At the r²SCAN+rVV10 level, rutile-structured TiO2 with Ti-site co-substitution of 2 In and 1 Mo per 16-f.u. supercell (lowest-energy configuration in the search, zero-stress geometry, symmetry P1, a ≤ b along the parent rutile axes) (remark: not checked against measurements; the rutile cell can't hold a distortion that may lower it; undoped rutile TiO2 comes out much too soft; includes local shifts around the defects) shows a mean Ti polar displacement ⟨ua⟩ of 0.024 Å, a site-averaged Ti polar displacement δb of 0.036 Å, a site-averaged Ti polar displacement δc of 0.039 Å and an ionic polarization calculated from formal charges of 11.5 μC cm⁻².
According to DFT (PBEsol), Ruddlesden-Popper Sr5Ti4O13 with 1 Sr replaced by Pb per 2 formula units (relaxed to zero stress, space group P1, axes of the undistorted Ruddlesden-Popper cell, a ≤ b) (remark: not checked against measurements; includes local shifts around the defects) has a mean Ti polar displacement ⟨ua⟩ of 0.014 Å, a site-averaged Ti polar displacement δb of 0.016 Å and a site-averaged Ti polar displacement δc of 0.007 Å.
According to r²SCAN+rVV10, a SrTiO3/SrZrO3 superlattice (perovskite structure, (110) orientation) (2:2 layering, zero stress, Pc, pc axes labelled a ≤ b) (remark: not checked against measurements; omits the quantum motion that keeps real SrTiO3 non-polar) has a mean Ti polar displacement ⟨ua⟩ of 0.008 Å, a site-averaged Ti polar displacement δb of 0.008 Å and a site-averaged Ti polar displacement δc of 0.154 Å.
According to DFT-LDA, anatase TiO2 with 3 V for Ti and 1 Li for Ti in 16 formula units (lowest arrangement found, stress-free, space group P1, the ideal anatase cell's axes a ≤ b) (remark: not checked against measurements; includes local shifts around the defects) has a mean Ti polar displacement ⟨ua⟩ of 0.003 Å, a site-averaged Ti polar displacement δb of 0.010 Å and a site-averaged Ti polar displacement δc of 0.009 Å.
At the DFT (PBEsol) level, a SrTiO3/SrZrO3 superlattice (perovskite structure, (110) orientation) (alternating 1 and 3 cation layers, zero stress, space group P21, pseudocubic axes with a ≤ b) (remark: not checked against measurements; omits the quantum motion that keeps real SrTiO3 non-polar) shows a mean Ti polar displacement ⟨ua⟩ of 0.000 Å, a site-averaged Ti polar displacement δb of 0.000 Å and a site-averaged Ti polar displacement δc of 0.176 Å.